Computed values

HSE06 predicts that a neutral vacant titanium site (site 2 of 2) in Ir2 Nb3 Ti3 (space group No. 25) (supercell size: 32 atoms) has a density of states within about 0.4 eV of the Fermi level of 0.648 states/eV per atom.
PBEsol gives a gold-for-platinum substitution (site 2 of 2) in Al9 Cu4 Pt2 (space group No. 146) (1 of 4 replaced) a substitution energy of 1.81 eV.
LDA gives a neutral aluminum interstitial in Al2 Ga6 N1 P7 (space group No. 8) (48-atom supercell, elemental reference states) (remark: doubtful: it includes the strain energy of another functional's geometry) a formation energy of 3.12 eV.
HSE12s predicts that a silver-for-gold substitution (4-fold site) in Au2 Ba1 Ga1 Si1 (space group No. 67) (1 of 12 replaced) has a density of states within about 0.4 eV of the Fermi level of 0.422 states/eV per atom.